Task: estimate the PBE+U result for barium monoferrite (Ama2, orthorhombic).
Answer: calculated min. direct gap 2.95 eV